Calculated properties

| formula | space group | case | functional | result |
|---|---|---|---|---|
| (110) CoNi4 surface | I4/m, #87 | 3.9 Å film | r²SCAN | electron work function 4.24 eV |
| MgPd4Sb | C2/m, #12 | V_Pd× (next to 3 Mg, 7 Pd and 2 Sb), 36-atom cell | GGA-PBEsol | avg. 1NN radial relaxation around the defect (+ outward, − inward) -0.066 Å; maximum host-atom displacement 0.243 Å |